First-principles data

At the RPBE//rev-vdW-DF2 level, the reaction CNH2* → NH2* + C* on Si-terminated TiSi(210) (axes b < c < a) (remark: not checked against measurements; the surface itself rearranges) shows a ΔE_rxn (species adsorbed separately) of 0.31 eV.
At the rev-vdW-DF2 level, the reaction CH3C(CH)CH2* + O* → CH3C(CH)CH* + OH* on Mo(321) (remark: not checked against measurements) shows a ΔE_rxn (species adsorbed separately) of 0.07 eV.
According to rev-vdW-DF2, the dissociation of adsorbed AlF into adsorbed Al and F on Rh(111) (remark: this method puts whole depositions too far uphill) has a ΔE_rxn (species adsorbed separately) of 2.13 eV.
At the RPBE//rev-vdW-DF2 level, the decomposition step of surface-bound cyclic C(CHC)CHCCHCHCH to cyclic C(CHC)CCCHCHCH plus adsorbed H on Ru(0001) (remark: not checked against measurements) shows a ΔE_rxn (species adsorbed separately) of -0.21 eV.
At the r2SCAN on r2SCAN+rVV10 geometries level, the reaction Si-O + H2O → Si-OH + H-O of one molecule with one Si-O bond in ordinary-density a-SiO2 constructed with a bond-switching algorithm (mean over 3 typical bonds) (remark: the same calculation in r2SCAN+rVV10 missed its lab check on reaction energies; the glass is a bond-switching model; at some sites the attacked bond doesn't fully break) shows an energy of reaction from the separated gas molecule and glass, negative when energetically favored of 0.61 eV.
At the r2SCAN+rVV10//rev-vdW-DF2 level, the reaction Ni(tmeda)Cl2* + H* → Ni(tmeda)Cl* + HCl* on Al/Ni-terminated NiAl(110) (tmeda: tetramethylethylenediamine) (remark: this method puts whole depositions too far uphill) shows a ΔE_rxn (species adsorbed separately) of 0.70 eV.
At the rev-vdW-DF2 level, cyclo[C(CH3)(SiI)CHCHCHCH]* → MeCp* + SiI* on Si-terminated PtSi(011) (b < a < c) (remark: not checked against measurements) shows a ΔE_rxn (species adsorbed separately) of -0.02 eV.
At the r2SCAN+rVV10 level, the reaction [C2H2N3]H* + MoCl5 → [C2H2N3]MoCl4* + HCl at a full inhibitor layer of 1,2,4-triazole (bound by triazole + OH* → C2H2N3* + H2O; 2.7 per nm²), less one molecule per cell, on a-Al2O3 with an OH site density of 7.2 sites/nm² (1.11 nm² cell) (remark: not checked against measurements; one patch of a glass that a learned potential made; the slab has a lower form) shows a reaction energy from the separated reactants to the separated products of 1.08 eV.